crystal	symmetry	case	theory	remark	net magnetic moment μ [μ_B/atom]
Fe3Ni4Co	I4/mmm	on the lattice of CoPt4Fe3	r²SCAN	doubtful: the cells may be in different spin or electronic states, so their differences needn't come from the stated change	1.55
CrTlF6	R-3	+1.5% biaxial strain in the (0001) plane	PBEsol	-	0.38
In2Eu	Imma	-	PBEsol	-	2.38
MnFe2Pt9	P4/mmm	-	r²SCAN	not the ground state	1.20
CaCoS2O8	C2/m	-0.5% uniaxial strain along [100]	PBEsol	-	0.25
Al2NiCo	Fm-3m	on the lattice of NiAgAl2	GAM	-	0.33
VLiCs2I6	P-3m1	+1% uniaxial strain along [0001]	vdW-DF2	-	0.20
VS	P63mc	-	optPBE-vdW	-	1.40